* dissociation of NbH3 into NbH2 and H in the gas phase: PBE0-D3(BJ)//ωB97X-D3(BJ) (remark: not checked against measurements; a structure keeps a stray imaginary mode) 0 K bond dissociation energy 2.63 eV
* freestanding 1T-ZrSe2 monolayer with one Cl adatom: DFT-HSE06 (remark: such values missed their lab check) (-/+) defect level above the top of the valence band 0.32 eV, (-/+) defect level below the bottom of the conduction band 0.89 eV, CTL (+1/-1) w.r.t. vacuum -5.86 eV
* Bi-doped 4H-SiC (P6₃mc, 1.3×10²¹ cm⁻³, 2.78% of C sites substituted), neutral dopants periodically arranged on hexagonal sites (4 Si neighbors, symmetry 3m), undoped lattice constants from r2SCAN, SOC omitted: TASK on r2SCAN geometries (remark: not checked against measurements; another form is close in energy, and other methods may prefer it; the valence band edge is ill-defined) shift due to doping of the lowest-energy majority-spin level arising from the splitting of the valence band maximum (VBM) -0.256 eV, spectral weight of the lowest component of the split valence band maximum in the majority-spin channel 69 %, shift of the second-lowest majority-spin VBM-derived level upon doping 0.993 eV, spectral weight of the second-lowest majority-spin level derived from the valence-band edge 25 %
* polar Pca2_1 Hf0.5Zr0.5O2(001) slab between two RhAl(110) electrodes held at the same potential, 8 cation planes thick, ordered alloy, CsCl-type RhAl strained to fit the film, abrupt single-domain model, polarization counted from cubic fluorite, polarized from bottom to top, with one O moved from the film's outermost layer into the electrode at the top interface, one per 79 Å², neutral cell: r2SCAN+rVV10 (remark: not checked against measurements; an electrode reconstructed; the defect is spread over several sites) distance from the vacancy to the nearest Zr atom after relaxation 2.16 Å, distance from the vacancy to the nearest Rh atom after relaxation 1.69 Å, distance from the vacancy to the nearest O atom after relaxation 2.44 Å, distance from the vacancy to the nearest Hf atom after relaxation 1.91 Å, distance from the vacancy to the nearest Al atom after relaxation 2.50 Å, distance from the moved O to the nearest Rh (after relaxation) 2.17 Å
* amorphous InGaZnO4 of low density (5.24 g/cm³), In atom (bonded to 6 O; 2.88 Å from the defect) at interstitial H (charge -1; as a hydroxyl; nearest metals Ga at 2.4 Å, Zn at 2.8 Å, In at 2.9 Å, Ga at 3.0 Å and Ga at 3.2 Å): HSE06 on r2SCAN geometries (remark: such values missed their lab check, which had only other elements; a learned potential made the glass; it may ionize in a larger cell; metals trap two of the electrons, and in HSE06 such forms are almost never as stable as charge +1; includes a lasting rearrangement of the glass) ¹¹⁵In nuclear quadrupole coupling constant (C_Q) 259 MHz
* Si segregated at the Σ5 (310)[001] symmetric tilt grain boundary in fcc Cu, one solute per 0.81 nm² of boundary area: DFT-r2SCAN (remark: not checked against measurements) solute segregation energy at the as-cleaved fracture surface, no redistribution to more stable sites, relative to a substitutional site in bulk Cu (negative means attraction to the surface) -0.36 eV
* bare W(110) slab, reaction MoO2Cl2 → MoO2Cl2* (between the inhibitors) at a full inhibitor layer of pyridine (bound by pyridine → C5H4N* + ½ H2; 4.7 per nm²), less one molecule per cell,, in-plane cell area 1.48 nm²: r2SCAN+rVV10 (remark: not checked against measurements; the inhibitors move aside, over an unknown barrier) ΔEr for forming the adsorbed products from the non-interacting reactants -3.84 eV
* the gas-phase dissociative ionization e⁻ + ZnMe(NHMe) → ZnMe⁺ + NHMe + 2 e⁻: PBE0-D3(BJ)//ωB97X-D3(BJ) (remark: not checked against measurements) 0 K thermochemical threshold energy 10.39 eV
* the reaction H2* → 2 H* on Mo(110) precovered with 7.1 F per nm², 1.12 nm² cell: harmonic transition-state theory on RPBE//rev-vdW-DF2 (remark: the layer rearranges into a higher form than its reference, and a lower one may exist; the saddle has no imaginary mode on a rigid slab; the saddle is mainly another motion than the bond's breaking; the reactant is unbound in this method, so this means little) log10 of the rate constant of the forward reaction in s⁻¹ at 200 °C 11.1, log10 of the rate constant of the forward reaction in s⁻¹ at 300 °C 11.5, log10 of the rate constant of the forward reaction in s⁻¹ at 400 °C 11.7
* gaseous AsCl2(NHtBu), name: (tert-butylamino)dichloroarsine: ωB97M-V//ωB97X-D3(BJ) contribution of arsenic 4p atomic orbitals to the molecular orbital holding the excess electron in the relaxed anion 70 %, contribution of nitrogen 2p atomic orbitals to the molecular orbital holding the excess electron in the relaxed anion 14 %, contribution of chlorine 3p atomic orbitals to the molecular orbital holding the excess electron in the relaxed anion 11 %, RMS orbital radius of the additional electron in the relaxed negative ion 1.9 Å
* an adatom of I on free-standing monolayer 2H-WS2: dielectric-dependent range-separated hybrid r2SCAN stable defect charge q (EF = midgap) 0.00 e, most positive thermodynamically stable charge 1 e, lowest stable charge state -1 e
* β-Si3N4(0001) with 6.0 × 10¹⁴ cm⁻² OH and 6.0 × 10¹⁴ cm⁻² NH, reaction O-H* + Mo(C6H6)2 → O-Mo(C6H6)(C6H6·H)*, 1.50 nm² supercell, gas pressure 10 Pa: transition-state theory on optB88-vdW//r2SCAN+rVV10 (remark: r2SCAN+rVV10 missed its lab check on sticking probabilities; a lower path may exist; a structure isn't fully relaxed; the product can fall back, so it assumes a further step that takes 1 s; the slab has a lower form) log10(r_net / s⁻¹) per site at 150 °C, competing reactions neglected -9.8, log10(r_net / s⁻¹) per site at 250 °C, competing reactions neglected -10.6, log10(r_net / s⁻¹) per site at 350 °C, competing reactions neglected -11.1, log10(r_net / s⁻¹) per site at 450 °C, competing reactions neglected -11.4